vdW-DF-cx run on orthorhombic Mg3La2YZn6In3 (F222, #22) (remark: doubtful: it includes the strain energy of another functional's geometry) finished: enthalpy of mixing ΔH_mix from the F222 end members MgLaZn2In and MgYZn2In = 2.786 meV per atom